Task: estimate the r2SCAN result for NiIrGa2 [Fm-3m].
Answer: magnetic moment 0.00 μ_B/atom